| Crystal | Symmetry | Theory | Incompressibility [GPa] |
|---|---|---|---|
| Th2Zr3Si4 | #92 | r²SCAN | 122 |
| anti-K2NiF4-type Ca4Bi2O | - | r²SCAN | 49 |